{"formula": "Mo2CrRhN", "sg": "P4/mmm", "xc": "MACE-MPA-0 (machine-learned potential)", "C44 [GPa]": 88.95, "Poisson's ratio (Hill)": 0.336, "longitudinal sound speed in the polycrystalline material [km s⁻¹]": 6.380, "polycrystalline transverse sound velocity [km s⁻¹]": 3.175, "elastic Debye temperature θD [K]": 452.6}
{"formula": "CuPbH6", "sg": "R-3m", "xc": "PET-OMat-S (machine-learned potential)", "C44 [GPa]": 9.88, "Poisson's ratio (Hill)": 0.363, "longitudinal sound speed in the polycrystalline material [km s⁻¹]": 2.867, "polycrystalline transverse sound velocity [km s⁻¹]": 1.328, "elastic Debye temperature θD [K]": 210.8}
{"formula": "LiCd2GaS4", "sg": "I-4", "xc": "MACE-MPA-0 (machine-learned potential)", "C44 [GPa]": 28.60, "Poisson's ratio (Hill)": 0.305, "longitudinal sound speed in the polycrystalline material [km s⁻¹]": 4.406, "polycrystalline transverse sound velocity [km s⁻¹]": 2.332, "elastic Debye temperature θD [K]": 272.3}
{"formula": "Ti2FeCu9", "sg": "P4/mmm", "case": "on the lattice of Ti2FeNi9", "xc": "PET-OMat-S (machine-learned potential)", "C44 [GPa]": 86.94, "Poisson's ratio (Hill)": 0.400, "longitudinal sound speed in the polycrystalline material [km s⁻¹]": 5.635, "polycrystalline transverse sound velocity [km s⁻¹]": 2.301, "elastic Debye temperature θD [K]": 343.9}
{"formula": "RbCoO6Cl", "sg": "P312", "xc": "MACE-MPA-0 (machine-learned potential)", "C44 [GPa]": 10.61, "Poisson's ratio (Hill)": 0.314, "longitudinal sound speed in the polycrystalline material [km s⁻¹]": 5.030, "polycrystalline transverse sound velocity [km s⁻¹]": 2.617, "elastic Debye temperature θD [K]": 362.1}
{"formula": "VPd2Ge", "sg": "I4/mmm", "xc": "PET-OMat-S (machine-learned potential)", "remark": "not the ground state", "C44 [GPa]": 35.82, "Poisson's ratio (Hill)": 0.418}
{"formula": "Co5Al", "sg": "P-62m", "xc": "EAM (force field)", "C44 [GPa]": 99.51, "Poisson's ratio (Hill)": 0.266, "longitudinal sound speed in the polycrystalline material [km s⁻¹]": 6.211, "polycrystalline transverse sound velocity [km s⁻¹]": 3.509, "elastic Debye temperature θD [K]": 525.8}
{"formula": "NaLi2YP2", "sg": "P-3m1", "xc": "MACE-MPA-0 (machine-learned potential)", "C44 [GPa]": 45.38, "Poisson's ratio (Hill)": 0.180, "longitudinal sound speed in the polycrystalline material [km s⁻¹]": 6.141, "polycrystalline transverse sound velocity [km s⁻¹]": 3.836, "elastic Debye temperature θD [K]": 479.6}
{"formula": "GaSc3N3As", "sg": "P3m1", "case": "on the lattice of GaIn3N3As", "xc": "DFT-r2SCAN", "C44 [GPa]": 4.78, "Poisson's ratio (Hill)": 0.410}
{"formula": "K2CdTiO4", "sg": "I-4", "xc": "MACE-MPA-0+D3(BJ) (machine-learned potential)", "C44 [GPa]": 23.67, "Poisson's ratio (Hill)": 0.371, "longitudinal sound speed in the polycrystalline material [km s⁻¹]": 4.455, "polycrystalline transverse sound velocity [km s⁻¹]": 2.017, "elastic Debye temperature θD [K]": 258.9}
{"formula": "TiPt2Si6", "sg": "P-3m1", "xc": "PET-OMat-S (machine-learned potential)", "C44 [GPa]": 36.16, "Poisson's ratio (Hill)": 0.359, "longitudinal sound speed in the polycrystalline material [km s⁻¹]": 5.066, "polycrystalline transverse sound velocity [km s⁻¹]": 2.376, "elastic Debye temperature θD [K]": 313.4}
{"formula": "TaMoCo10", "sg": "R-3", "xc": "EAM (force field)", "C44 [GPa]": 49.25, "Poisson's ratio (Hill)": 0.375, "longitudinal sound speed in the polycrystalline material [km s⁻¹]": 4.897, "polycrystalline transverse sound velocity [km s⁻¹]": 2.190, "elastic Debye temperature θD [K]": 321.4}
{"formula": "ScHfN", "sg": "P-6m2", "xc": "PET-MAD-S 1.6 (machine-learned potential)", "C44 [GPa]": 71.34, "Poisson's ratio (Hill)": 0.194, "longitudinal sound speed in the polycrystalline material [km s⁻¹]": 5.449, "polycrystalline transverse sound velocity [km s⁻¹]": 3.357, "elastic Debye temperature θD [K]": 444.2}
{"formula": "Hf2MnIr2NiAl2", "sg": "P-4m2", "case": "on the lattice of Ti2MnIr2NiAl2", "xc": "PET-OMat-S (machine-learned potential)", "C44 [GPa]": 115.6, "Poisson's ratio (Hill)": 0.348, "longitudinal sound speed in the polycrystalline material [km s⁻¹]": 5.462, "polycrystalline transverse sound velocity [km s⁻¹]": 2.635, "elastic Debye temperature θD [K]": 369.6}
{"formula": "Cr3Pt5", "sg": "P4/mmm", "case": "on the lattice of V3Pt5", "xc": "PET-OMat-S (machine-learned potential)", "C44 [GPa]": 77.28, "Poisson's ratio (Hill)": 0.286, "longitudinal sound speed in the polycrystalline material [km s⁻¹]": 4.134, "polycrystalline transverse sound velocity [km s⁻¹]": 2.262, "elastic Debye temperature θD [K]": 307.3}
{"formula": "Mn2Fe5Co", "sg": "P3m1", "xc": "MEAM (force field)", "C44 [GPa]": 38.43, "Poisson's ratio (Hill)": 0.373, "longitudinal sound speed in the polycrystalline material [km s⁻¹]": 5.425, "polycrystalline transverse sound velocity [km s⁻¹]": 2.437, "elastic Debye temperature θD [K]": 359.6}